* intermetallic CaHgSn [Pnma, No. 62]: r2SCAN+rVV10 bulk modulus 51 GPa
* intermetallic MoRh$_8$ [P$\bar{6}$m2, No. 187]: r2SCAN bulk modulus 287 GPa
* titanium iron cobalt germanide (TiFeCoGe) [F$\bar{4}$3m, No. 216]: r2SCAN bulk modulus 183 GPa
* zinc gallium lead arsenide (ZnGa$_6$PbAs$_8$) [F$\bar{4}$3m, No. 216]: r2SCAN bulk modulus 66 GPa